First-principles data

Crystal, System, Functional, Mean length of its Zr–O bonds with the surface prior to the kick [Å], Mean length of its Zr–Cl bonds with the surface prior to the kick [Å], Bader effective charge of the struck zirconium atom before momentum transfer [e], pre-recoil average Bader net charge of the chlorine atoms bonded to it [e], pre-recoil average Bader net charge of the oxygen atoms bonded to it [e]
"(-111) surface of monoclinic ZrO2, originally clean, then Cl-substituted (O replaced by 2 Cl, 3.0 per nm²)", "recoil ejection of Zr from the surface, kick along the outward normal to the Zr atom, which has 4 Zr-O and 2 Zr-Cl bonds to the surface and lies 2.35 Å below the highest atom, 1.33 nm² cell at 0 K", r2SCAN meta-GGA, 2.05, 2.67, 2.56, -0.69, -1.31